Simulation summary

diffusion of the interstitial N along the Σ3 (111)[1-10] symmetric tilt grain boundary in CsCl-type IrAl by PBEsol (remark: not checked against measurements) => energy of the defect at the boundary minus that of the same defect in bulk IrAl -2.35 eV